With ωB97M-V//r²SCAN+rVV10, we obtain for the reaction O-H* + Y(MeCp)3 → O-Y(MeCp)2* + MeCpH (Y(MeCp)3 = tris(methylcyclopentadienyl)yttrium) at a full inhibitor layer of butanethiol (bound by BuSH + OH* → C4H9S* + H2O; 3.3 per nm²) on amorphous HfO2 with 6.7×10¹⁴ OH/cm² (slab cell with a surface area of 1.19 nm²) (remark: not checked against measurements; a spectator ligand has slipped on or left its metal; a surface atom is drawn up, over an unknown barrier; an unconfirmed saddle; one patch of a glass that a learned potential made) a transition-state energy relative to the separated reactants of 1.40 eV and a shift of the transition-state energy by the inhibitor, inhibited less uninhibited surface, each at its best site of 2.15 eV.